{"compound": "an O vacancy with added H near the interface of amorphous Al2O3 on bixbyite In2O3(001)", "system": "2.4 Å into the bixbyite In2O3 from interface 1", "method": "TASK", "remark": "one site in one model; shallow levels aren't counted; the passivant doesn't stay bonded at the defect; its depth differs with its charge", "q_stable (EF = E_VBM of bixbyite In2O3) [e]": 3, "equilibrium charge state (EF at the CBM of bixbyite-type In2O3) [e]": 1}